First-principles data

ordered Sn<sub>0.5</sub>Ge<sub>0.5</sub>Se (P2<sub>1</sub>/m)
functional: r2SCAN+rVV10
electron effective mass parallel to the layers: 0.30 m_e
density of states effective mass for electrons: 0.70 m_e
N<sub>C</sub> (300 K): 1.5e+19 cm^-3
gap to the next-higher conduction band: 0.50 eV
hole mass: 0.37 m_e
hole eff. mass (in-plane): 0.31 m_e

CaPd<sub>4</sub>ZnGa<sub>2</sub> (R-3m)
functional: r2SCAN
ε″ (interband, 0.5 eV): 89
ε″ (interband, 0.75 eV): 39
ε″ (interband, 1 eV): 17
ε″ (interband, 1.25 eV): 11
ε″ (interband, 1.5 eV): 9.7
ε″ (interband, 2 eV): 10

Sr<sub>3</sub>Ag<sub>2</sub>Br<sub>8</sub> (C2/m)
functional: r2SCAN+rVV10
density of states effective mass for electrons: 0.47 m_e
N<sub>C</sub> (300 K): 8.2e+18 cm^-3
gap to the next-higher conduction band: 1.52 eV
hole mass: 2.6 m_e
density-of-states mass m<sub>d</sub>* for holes: 3.4 m_e
300 K effective density of valence-band states N<sub>V</sub>: 1.5e+20 cm^-3

MgPd<sub>6</sub>Bi (P4/mmm)
functional: r2SCAN
Pd 4d PDOS at E<sub>F</sub> (states/eV/Pd atom): 0.50
Bi 6s PDOS at E<sub>F</sub> (states/eV/Bi atom): 0.016
Bi 6p PDOS at E<sub>F</sub> (states/eV/Bi atom): 0.26

Yb<sub>7</sub>Al<sub>5</sub>Ge<sub>8</sub> (C2/m)
functional: r2SCAN
product of resistivity and electron mean free path along the least favourable axis: 96.1 ×10⁻¹⁶ Ω m²

beryllium diphosphide (BeP<sub>2</sub>) (P4<sub>1</sub>2<sub>1</sub>2)
functional: r2SCAN
bulk modulus: 88 GPa

TaSbS4 (P2/m)
functional: r2SCAN+rVV10
ε″ (interband, 0.5 eV): 7.4
ε″ (interband, 0.75 eV): 7.3
ε″ (interband, 1 eV): 8.6
ε″ (interband, 1.25 eV): 12
ε″ (interband, 1.5 eV): 22
ε″ (interband, 2 eV): 6.0

Na<sub>3</sub>Ba<sub>2</sub>EuBiSb<sub>2</sub> (Amm2)
functional: r2SCAN+rVV10
saturation magnetisation μ_0M_s: 0.27 T